trigonal SrBa$_2$As$_2$ (space group No. 164), ε$_{biax}$ = +1.5% in the (0001) plane
functional: hybrid DFT (HSE06)
theoretical band gap: 0.86 eV

tetragonal Sc$_2$LiNaTe$_4$ (space group No. 82)
functional: HISS
theoretical band gap: 2.97 eV

orthorhombic SnGe$_2$O$_6$ (space group No. 46), constrained to the SnSi$_2$O$_6$ lattice
functional: DFT (r2SCAN)
theoretical band gap: 3.20 eV

orthorhombic Au$_2$Ag$_3$Ca (space group No. 44)
functional: r2SCAN-L
theoretical band gap: 0.00 eV

cubic Zr$_8$CN (space group No. 225)
functional: hybrid DFT (HSE06)
theoretical band gap: 0.00 eV

PbGeSeTe (space group R3m), on the lattice of PbSnSeTe
functional: revPBE0
theoretical band gap: 1.66 eV

monoclinic Hg$_2$MgS$_3$ (space group No. 9), +3.6% uniaxial strain parallel to [010]
functional: hybrid DFT (HSE06)
theoretical band gap: 1.51 eV

ZnPbBi2 (space group I-42d)
functional: HISS
theoretical band gap: 0.00 eV

cubic VAlO$_4$ (space group No. 227)
functional: mBJ
theoretical band gap: 3.62 eV

NaLi2I3Br6 (space group C2/m)
functional: DFT (PBEsol)
theoretical band gap: 0.77 eV

monoclinic PtHf$_2$Se$_3$STe$_2$ (space group No. 8), ε$_{biax}$ = +1% in the (001) plane
functional: OFR2
theoretical band gap: 0.29 eV

tetragonal MnRb$_2$Cl$_4$Br$_2$ (space group No. 139), constrained to the K$_2$MnCl$_4$Br$_2$ lattice
functional: DFT (PBEsol)
theoretical band gap: 0.72 eV